Calculated properties

WC gives a (110)-oriented YScN2 surface in P4/mmm (film 11.8 angstroms in thickness) an electron affinity (EA) of 2.98 eV. DFT-PBEsol gives a (11-20)-oriented TaSiC2 surface in R3m (film 4.8 angstroms in thickness) a work function of 4.53 eV. DFT-r2SCAN predicts that a (11-20)-oriented ordered W0.5Mo0.5N surface in P3m1 (film 8.8 angstroms in thickness) has a D(E) averaged from about 0.2 eV below to about 0.2 eV above EF of 0.522 states/eV per atom. DFT-r2SCAN gives a (100)-oriented HfSnO4 surface in C2/m (film 15.8 angstroms in thickness) a surface energy σ of 1.37 J/m2. DFT-PBEsol gives a V_Si⁰ center (site 2 of 2) in Ge2Si in P3m1 (+4.5% biaxial strain in the (0001) plane (cubic {111}), 24-atom supercell) a mean outward displacement of first-shell atoms from the defect site of -0.158 Å and a maximum host-atom displacement of 0.641 Å. DFT-r2SCAN predicts that δ-WN in P-6m2 has an a of 2.861 Å and a c lattice constant of 2.893 Å. As measured, it has a = 2.893, c = 2.826 Å (simple hexagonal, 298 K). r²SCAN0 gives a V_Sn⁰ center in ordered Sn0.5Ge0.5SSe in C2/m (supercell size: 36 atoms) (remark: doubtful: the cell, or its vacuum, may be too small for this result) a computed largest gap near EF of 1.610 eV and a computed electronic gap between occupied and empty levels of 1.610 eV. DFT-PBE gives a (001)-oriented Mo2Fe surface in Fmmm (film 12.9 angstroms in thickness) (remark: doubtful) a surface energy σ of 2.91 J/m2. DFT-r2SCAN predicts that a (101)-oriented bismuth oxyselenide surface in I4/mmm (film 7.4 angstroms in thickness) has a surface energy σ of 0.43 J/m2. TPSS predicts that In5P3Bi2 in I-4m2 (remark: doubtful) has a D(E) averaged from about 0.4 eV below to about 0.4 eV above EF of 0.079 states/eV per atom. DFT-PBEsol predicts that a Sb_S center (next to 3 Hf) in a sheet of Hf2ZrS6 (1/18 substitution) has an a of 3.607 Å, a b-axis lattice constant of 18.73 Å, a z_max − z_min of the atomic positions of 3.450 Å, a mean dopant–neighbour distance over the 3 closest atoms of 2.945 Å and an areal strain based on area per atom of -0.420 %. DFT (LDA) gives a free-standing 2D crystal of ordered GeSe0.5Te0.5 in Pmc21 (2 layers thick) (remark: doubtful: the cells may differ in a second way, such as a distortion that only some of them made, so their differences needn't come from the stated change) an ionization energy of 4.46 eV.